Task: estimate the PW91 result for tetragonal hafnium tin oxide HfSnO4 (No. 88).
Answer: V/N 11.7 Å^3/atom

Task: estimate the r2SCAN result for SnPtSe4 (P-3m1) (-1.5% biaxial strain in the (0001) plane, other dimensions held).
Answer: average DOS within approximately ±0.2 eV of the Fermi level 0.097 states/eV per atom

Q: What does PBE give for monoclinic In3Ga3As5Sb (No. 6) (applied [001]–[010] shear of +1.5%)?
A: The total energy per atom referenced to zero strain is 0.453 meV/atom and the shearing stress (τ) is 0.362 GPa.

When YTaO4 (phase not stated) at ambient pressure is measured, the optical gap is 5.0 eV (luminescence excitation spectrum).
Q: What does r2SCAN give for orthorhombic yttrium orthotantalate (No. 36) (pressure: 10 GPa)?
A: The calculated band gap is 4.18 eV.

Task: estimate the PET-MAD-S 1.6+D3(BJ) (machine-learned potential) result for cubic lithium mercury phosphide LiHgP (No. 216) ((111)-plane biaxial strain: +3%) (remark: without LO-TO splitting).
Answer: highest optical phonon frequency at Γ 269 cm-1

Q: What does PET-OMAD-S (machine-learned potential) give for tetragonal copper hafnium sulfide Cu4HfS4 (No. 121)?
A: The incompressibility is 85 GPa.

Q: What does r2SCAN give for rhombohedral Pb7S4Se3 (No. 160)?
A: The calculated minimum direct band gap is 0.718 eV.

Q: What does LDA give for monoclinic scandium indium nitride Sc2InN3 (No. 12) ((001)-plane biaxial strain: -2.4%)?
A: The distance from nitrogen to the furthest atom in its first coordination sphere is 2.395 Å and the ε_zz (z normal to the (001) plane) is 1.760 %.

Task: estimate the PBEsol result for cubic titanium nickel silicide TiNiSi (No. 216).
Answer: C44 109.5 GPa, VRH Poisson's ratio 0.254, longitudinal sound speed in the polycrystalline material 7.581 km/s, isotropic aggregate V_S 4.354 km/s and Debye temperature from elastic constants 597.4 K

Task: estimate the LDA result for monoclinic PbSiCl6 (No. 5) (remark: doubtful: it includes the strain energy of another functional's geometry).
Answer: ΔE_f -1.24 eV per atom

Q: What does PET-MAD-S 1.6 (machine-learned potential) give for trigonal lead germanide PbGe11 (No. 156)?
A: The softest optical mode frequency at q = 0 (negative if unstable) is 26.75 cm-1.

Q: What does PBEsol give for orthorhombic LaCoO2S (No. 25)?
A: The V/N is 14.6 Å^3/atom.